| compound | space group | system | method | remark | result | expt. |
|---|---|---|---|---|---|---|
| alpha-manganese telluride | P6$_3$/mmc | (0001) in-plane biaxial strain of -3%, no out-of-plane cell relaxation | PBE+rVV10L | - | average Fermi velocity 3.379 10⁵ m/s; maximum local spin moment 3.799 μ_B | unstrained MnTe (NiAs type, P63/mmc): ordered moment 5 μB (for Mn) |
| NbAg | P6$_3$/mmc | fixed NbCu cell | LDA | - | average Fermi velocity 3.001 10⁵ m/s | - |
| MgIn3 | P4/mmm | started as P4/mmm | MS2 | doubtful | average Fermi velocity 9.315 10⁵ m/s | - |
| HfZrN2 | P-6m2 | - | SCAN | doubtful | average Fermi velocity 4.918 10⁵ m/s | - |